ZrScF6 (Fm-3m), hafnium replacing zirconium, 1 in 4 | DFT (r2SCAN) | DOS near EF (about ±0.4 eV) 0.566 states/eV per atom
InCu3Ag (P-1), neutral vacant copper site (site 1 of 4), 30-atom cell | SG4 | DOS near EF (about ±0.4 eV) 0.310 states/eV per atom
Ba2AgIn3Sn4 (C222), Ga substituting for Sn (site 1 of 3), 1 in 12 | MS1 | DOS near EF (about ±0.4 eV) 0.332 states/eV per atom
AlPd4YMg2 (R-3m), lanthanum replacing yttrium, 1 in 4 | DFT (r2SCAN) | DOS near EF (about ±0.4 eV) 0.390 states/eV per atom
Au8PdAgSr2 (P-6m2) | rSCAN (remark: doubtful) | DOS near EF (about ±0.4 eV) 0.302 states/eV per atom
PdRh2Ir4Cr (P-4m2) | DFT-LDA | DOS near EF (about ±0.4 eV) 1.069 states/eV per atom | spin polarization P close to the Fermi level 6.12 % | max. atomic spin moment ms 0.840 μB
Pa3As4 (I-43d), bismuth replacing arsenic, 1 in 16 | DFT (PBEsol) | DOS near EF (about ±0.4 eV) 1.664 states/eV per atom
La3P2 (R-3m), neutral vacant phosphorus site, 35-atom cell | hybrid DFT (HSE06) | DOS near EF (about ±0.4 eV) 0.772 states/eV per atom
AlPtW3Nb3 (R3) | r2SCAN+rVV10 | DOS near EF (about ±0.4 eV) 0.981 states/eV per atom
BiPtBaO6 (P312), neutral bismuth self-interstitial, 27-atom cell | DFT (PBEsol) | DOS near EF (about ±0.4 eV) 0.018 states/eV per atom
PtCoO2 (R-3m), Mo substituting for Co, 1 in 7 | r2SCAN+rVV10 | DOS near EF (about ±0.4 eV) 0.243 states/eV per atom | spin polarization P close to the Fermi level 34.25 % | cell spin magnetic moment 2.953 μB | max. atomic spin moment ms 1.626 μB
Ag4Au5 (I4/mmm) | DFT-LDA | DOS near EF (about ±0.4 eV) 0.282 states/eV per atom
Hf6GeAs2 (P31m), neutral oxygen in an interstitial position, 27-atom cell | WC | DOS near EF (about ±0.4 eV) 0.458 states/eV per atom
Cu2LaSb2 (Cmme), lead replacing antimony (4-fold site), 1 in 12 | r2SCAN-L | DOS near EF (about ±0.4 eV) 0.289 states/eV per atom
Nb4Ta3Zr (P4/mmm) | DFT (r2SCAN) | DOS near EF (about ±0.4 eV) 1.434 states/eV per atom
gold(II) sulfate (I-4) | BLYP (remark: doubtful: the average over energy may be far from the value at the Fermi level itself, and can even change the other way) | DOS near EF (about ±0.4 eV) 0.414 states/eV per atom
SrPdAuSn2 (Cmme) | r2SCAN+D3(BJ)-ATM+SOC | DOS near EF (about ±0.4 eV) 0.402 states/eV per atom
Pd3Au2Cu3 (Pmmm), Ni substituting for Pd (site 2 of 3), 1 in 12 | DFT (PBEsol) | DOS near EF (about ±0.4 eV) 0.630 states/eV per atom
ordered AlAs0.25P0.75 (Pm-3m) | rSCAN (remark: doubtful) | DOS near EF (about ±0.4 eV) 0.321 states/eV per atom
Al4Ru5Ta (P-1), neutral aluminum antisite on the ruthenium site (next to 6 Al, 6 Ru and 2 Ta), 30-atom cell | DFT (r2SCAN) | DOS near EF (about ±0.4 eV) 0.383 states/eV per atom
Mg8Ga (I4/mmm), Cd substituting for Ga, 1 in 8 | DFT (r2SCAN) | DOS near EF (about ±0.4 eV) 0.371 states/eV per atom
Ti4Ru5Ga (P4/mmm), Al substituting for Ga, 1 in 4 | HISS | DOS near EF (about ±0.4 eV) 0.174 states/eV per atom
ordered Zr0.625Ti0.375N (P2/m), neutral hydrogen in an interstitial position, 32-atom cell | r2SCAN+D3(BJ)-ATM | DOS near EF (about ±0.4 eV) 0.360 states/eV per atom
ordered Hf0.5Ti1.5C (P63/mmc), neutral titanium antisite on the hafnium site, 48-atom cell | DFT (r2SCAN) | DOS near EF (about ±0.4 eV) 0.593 states/eV per atom